Simulation summary

When W(Co) in D019 Co3Mo (1 of 18 replaced) is calculated with PBEsol, the density of states within about 0.4 eV of the Fermi level is 1.038 states/eV per atom, the net spin moment of the cell is 0.000 μB and the largest spin moment on one atom is 0.000 μB.

We ran rVV10 on Sc(Nb) in 1T-NbSe2 (Sc doping level: 25%) and found that its density of states within about 0.4 eV of the Fermi level is 0.490 states/eV per atom.

When Cd substituting for Zn in Mn4ZnN3 (space group P63/mmc) (25% Cd) is calculated with r²SCAN, the density of states within about 0.4 eV of the Fermi level is 0.466 states/eV per atom, the spin polarisation near the Fermi level is 15.26 %, the net spin moment of the cell is 58.28 μB and the largest spin moment on one atom is 3.593 μB.

We ran r2SCAN+SOC on D019 InTi3 (space group P63/mmc, No. 194) and found that its density of states within about 0.4 eV of the Fermi level is 1.129 states/eV per atom.

When CuAg2La4Mg (space group C2/m, No. 12) is calculated with SG4, the density of states within about 0.4 eV of the Fermi level is 1.091 states/eV per atom.

When Hf(Nb) (8-fold site) in γ-Nb5Si3 (Hf doping level: 5%) is calculated with r²SCAN, the density of states within about 0.4 eV of the Fermi level is 0.683 states/eV per atom.

We ran r2SCAN+SOC on neutral V(Mo) (next to 6 Se) in a sheet of Mo2NbSe4Te2 (simulation box of 27 atoms) and found that its density of states within about 0.4 eV of the Fermi level is 0.476 states/eV per atom.

When Hf(Pd) in Pd (space group Fm-3m, No. 225) (1 of 27 replaced) is calculated with r²SCAN, the density of states within about 0.4 eV of the Fermi level is 1.414 states/eV per atom.

When Co substituting for Mo in Mo2GaC MAX phase (space group P63/mmc) (1 in 16) is calculated with r2SCAN+rVV10, the density of states within about 0.4 eV of the Fermi level is 0.546 states/eV per atom.

When TiTa2Ba3O9 (space group P-3m1, No. 164) is calculated with TASK, the density of states within about 0.4 eV of the Fermi level is 0.247 states/eV per atom.

We ran PBEsol on CuIr4Sr2Sb3 (space group P-4m2, No. 115) and found that its density of states within about 0.4 eV of the Fermi level is 0.505 states/eV per atom.

When a neutral Al-on-Sc antisite (8-fold site) in Sc4Ag2ZnAl (space group R-3m) (32-atom cell) is calculated with PBEsol, the density of states within about 0.4 eV of the Fermi level is 0.893 states/eV per atom.

We ran PBEsol on AgPd3Ca4 (space group Pmm2, No. 25) and found that its density of states within about 0.4 eV of the Fermi level is 0.362 states/eV per atom.

We ran PBEsol on Zr5Ge3 (space group Fmmm) and found that its density of states within about 0.4 eV of the Fermi level is 0.896 states/eV per atom.

We ran HSE06 on a 2D sheet of VTi2Hf2Se10 (remark: doubtful: the cell isn't fully relaxed) and found that its density of states within about 0.4 eV of the Fermi level is 0.161 states/eV per atom, its spin polarisation near the Fermi level is 31.12 % and its largest spin moment on one atom is 1.771 μB.

When Pd14AuBi (space group P4/mmm) is calculated with r²SCAN, the density of states within about 0.4 eV of the Fermi level is 1.306 states/eV per atom.

When a neutral As vacancy in Zr4Sb2AsP (space group P-3m1) (32-atom cell) is calculated with LDA, the density of states within about 0.4 eV of the Fermi level is 0.479 states/eV per atom.

When neutral V(Ge) (next to 4 Ge, 2 Ta and 2 Ti) in Cu2TaTiGe4 (space group P4mm, No. 99) (simulation box of 32 atoms) is calculated with LDA, the density of states within about 0.4 eV of the Fermi level is 0.362 states/eV per atom.

We ran r²SCAN on Zn(Ag) (next to 5 Ag and 7 Pt) in Ag5Pt7 (space group P2/m, No. 10) (1 of 10 replaced) and found that its density of states within about 0.4 eV of the Fermi level is 0.761 states/eV per atom.

We ran rev-vdW-DF2 on neutral Ir(La) in IrLaGe2Si (space group I4mm, No. 107) (simulation box of 25 atoms) and found that its density of states within about 0.4 eV of the Fermi level is 0.326 states/eV per atom.

When Ca substituting for Sr in Sr6TaO8 (space group Fm-3m) (1 in 12) is calculated with HSE06, the density of states within about 0.4 eV of the Fermi level is 0.193 states/eV per atom.

When Ca2MgNi4Sb3 (space group P-4m2) is calculated with BEEF-vdW, the density of states within about 0.4 eV of the Fermi level is 0.551 states/eV per atom.

We ran r²SCAN on Zn substituting for Mg (next to 6 Mg and 8 Sc) in Mg5Sc6Al (space group Cmmm) (1 in 15) and found that its density of states within about 0.4 eV of the Fermi level is 0.870 states/eV per atom.

We ran HSE06 on neutral N(i) in Co2Sb3 (space group R-3c, No. 167) (simulation box of 30 atoms) (remark: doubtful: the average over energy may be far from the value at the Fermi level itself, and can even change the other way) and found that its density of states within about 0.4 eV of the Fermi level is 0.427 states/eV per atom.